Compound, Case, Theory, Remark, Result
adsorbed RhH(PF₃)₄ on Rh(111) with preadsorbed CO at 5.7 per nm², 1.57 nm² cell, rev-vdW-DF2, -, net QTAIM charge on the adsorbate -0.23 e; Δφ on adsorption -0.28 eV; upper end of the adsorbate's harmonic vibrational spectrum 1249 cm⁻¹
Al(C2H5)3 adsorbed on Al/Sc-terminated Al3Sc(111) precovered with 2.5 (Cp) per nm², 2.03 nm² cell, optB88-vdW//rev-vdW-DF2, the same calculation in rev-vdW-DF2 missed its lab check on clean surfaces; the surface itself rearranges; the clean surface's cell may differ in width, shift in adsorption energy vs. the clean surface (positive if weaker) 0.30 eV
ZnO, "Zn-site Rh, charge 0, spin 3/2, about C3v symmetry, nucleus: Rh with 4 O at 2.11 to 2.14 Å, part of the defect and with the most spin", r²SCAN on HSE06 geometries, -, local spin population from Voronoi analysis 2.261 electrons
"B/P co-doped amorphous silica (3 B and 2 P per 14 Si, Si₂₈B₆P₄O₇₅ supercell)", "reaction Si-O + CH3OH → Si-OCH3 + H-O of one molecule with one Si-O bond, at one 1.63 Å bond picked for a low transition state, with the attacked Si bonded to 4 O, and the leaving O to 1 P and 1 Si at an angle of 151° to the bond", r²SCAN+rVV10, "barely checked against measurements; the glass is a bond-switching model; probably about 0.2 eV too low, to judge by coupled cluster on molecules", transition-state energy relative to the gas-phase molecule and pristine glass 0.20 eV; energy barrier relative to the most stable pre-reaction complex at the bond 0.85 eV
otherwise clean Ge(001)-2×1, "reaction Br* + H* → HBr(g) (recombinative desorption) at facing atoms of two dimer rows (Ge-Br and Sn-H), 2.56 nm² cell", transition-state theory on HSE06-D3(BJ)//r²SCAN+rVV10, r2SCAN+rVV10 missed its lab check on barriers; the products lie above the transition state, log10 of the rate constant in s⁻¹ at 300 °C 4.6; log10 of the rate constant in s⁻¹ at 400 °C 5.8; log10 of the rate constant in s⁻¹ at 500 °C 6.7
aqueous cleavage of the Si-O bond of Si(OH)3-OAs(OH)2 (a cluster model of arsenic-doped oxide) by OH⁻ with N(CH3)4⁺, "3 further explicit waters, etchant at 1 mol/L, its parts already together, associative path", PBE0-D3(BJ)/SMD//B3LYP-D4, this method missed its lab check, "relative Gibbs energy of the pre-reactive complex (25 °C, separated reactants as zero) -29.1 kJ mol⁻¹; free energy of TS1 (Si–O formation with H transfer) relative to the isolated reactants at 25 °C 18.6 kJ mol⁻¹; ΔG(INT) vs. separated reactants (adduct, 25 °C) 6.0 kJ mol⁻¹; ΔG‡(TS2) with respect to the separated reactants for Si–O bond scission at 25 °C 16.8 kJ mol⁻¹; ΔG of the product complex vs. separated reactants (25 °C) -25.5 kJ mol⁻¹"
amorphous indium zinc oxide with an atomic In:Zn ratio of 1:3, "O atom (bonded to 1 In and 3 Zn; 3.37 Å from the defect) at an O vacancy (charge 0; the missing O was bonded to 1 In and 3 Zn; nearest metals Zn at 1.5 Å, Zn at 1.5 Å, In at 2.1 Å, Zn at 2.5 Å and Zn at 3.0 Å)", DFT-r2SCAN, not checked against measurements; a learned potential made the glass; it may ionize in a larger cell; with the core hole its sign may differ, initial-state O 1s core-level binding energy shift relative to the O average in the defect-free film -0.02 eV; change in the atom's initial-state O 1s binding energy on introducing the defect 0.03 eV
an NbOI2-type monolayer of NbOI2, "at +2% strain along the halogen-bridged axis with the other axis held, relaxed from a polar start", r²SCAN+rVV10, not checked against measurements, minimum Nb–O distance for 6-fold coordinated Nb 1.84 Å; longest Nb-O distance for 6-coordinate Nb 2.05 Å; minimum Nb–I distance for 6-fold coordinated Nb 2.78 Å; longest Nb-I distance for 6-coordinate Nb 2.91 Å
beta-Ga₂O₃, "defect pair of Ga-site Mg and Ga-site Al, charge +1, spin 1, on the Ga site with 6 O at a mean 2.00 Å and the Ga site with 6 O at a mean 2.00 Å, about C1 symmetry, nucleus: Ga with 6 O at 1.93 to 2.11 Å, 2.11 Å from the atom with the most spin", DD-PBE0 on HSE06 geometries, -, ⁶⁹Ga nuclear quadrupole coupling eQV_zz/h 20.8 MHz; local spin population from Voronoi analysis -0.006 electrons
B-O bond-breaking reaction in wet etching of borosilicate glass (modeled as a B(OH)₂-OSi(OH)₃ cluster) by aqueous OH⁻, "1 further explicit water, etchant at 1 mol/L, associative path", ωB97M-V/SMD//B3LYP-D4, this method missed its lab check; the change with temperature is unreliable; with so few waters the barrier may be far off, Gibbs free energy barrier at 80 °C (largest rise from the reactants or any preceding minimum) 47.5 kJ mol⁻¹; base-10 logarithm of the per-bond Eyring rate in s⁻¹ at 80 °C and an etchant concentration of 1 mol L⁻¹ 5.8
amorphous In-Zn oxide (In:Zn = 1:5), "Zn atom (bonded to 4 O; 3.54 Å from the defect) at an O vacancy (charge +2; the missing O was bonded to 2 In and 2 Zn; nearest metals In at 2.4 Å, In at 2.5 Å, Zn at 2.6 Å, Zn at 2.6 Å and Zn at 3.4 Å)", LAK on r²SCAN geometries, such values missed their lab check; a learned potential made the glass, electric quadrupole interaction constant C_Q(⁶⁷Zn) -16.5 MHz
"Ru(0001), with a quarter layer of O in hcp hollows (2×2)", "C atom (in C8H20N2Si; bonded to 3 C and N; C-C 1.52 to 1.53 Å, C-N 1.52 Å) of reacted SiH2(NHtBu)2 (split into C8H20N2Si (on O and Ru) and 2 × H (on Ru)), coverage 0.57 per nm²", r²SCAN+rVV10, other products may be lower, z coordinate relative to the highest non-hydrogen atom of the slab without adsorbate 2.1 Å
a shorted capacitor of wurtzite Al0.67Sc0.33N (0001) between Ti-ended TiN(111) electrodes, "8 cation planes thick, ordered alloy with zigzag chains of the rarer cation, rock-salt TiN strained to fit the film, single domain, with Y in place of all the outermost cations at its top interface, polarized away from the top interface", LDA on r²SCAN+rVV10 geometries, "the same calculation in HSE06 missed its lab check; the electrode is strained by up to 5.6%; carriers spilled into the film in r2SCAN+rVV10, so barriers and fields reflect a pinned band edge, not the interface", Schottky barrier for electrons Φ_Bn (P away from the contact) -0.73 eV; Schottky barrier for electrons Φ_Bn (P toward the contact) 1.60 eV; hole injection barrier at the electrode from which the polarization points away 3.72 eV; hole injection barrier at the electrode to which the polarization points 1.39 eV
Cu(cyclo[CCHCHCHCH]) adsorbed on Cu(111), -, optB88-vdW//rev-vdW-DF2, "the same calculation in rev-vdW-DF2 missed its lab check; an adsorbate's ring lies on the surface, and has nearly left its metal", "formation energy relative to Cu(s), CH₄(g) and H₂(g) 6.74 eV"
W replacing Cu at the coincident-site interface formed by Al-terminated θ-CuAl₂(001) and Ta-terminated WC-type TaN(0001), "one solute atom per 1.08 nm², matched at 3:15 surface cells, rotated by 15°, TaN strained by 0.1% and -3.7%", DFT-r2SCAN, "not checked against measurements; an idealized interface, with no sites tried inside the TaN; may depend strongly on the coverage; the host has moments that may be an artifact; the conductor would break within itself first; the fracture surfaces are metastable", "E_FS^seg, bulk CuAl₂ substitutional site to CuAl₂ fracture surface (negative if bound) -2.00 eV"
product complex of the gas-phase ligand exchange Co(Me-amd)2 + AlH3 → CoH(Me-amd) + AlH2(Me-amd), "quartet; Me-amd: N,N'-dimethylacetamidinate", ωB97X-D3(BJ), -, Al–N distance (bond formed in the reaction) 1.89 Å; MBO of the Al–N bond that forms in the reaction 0.81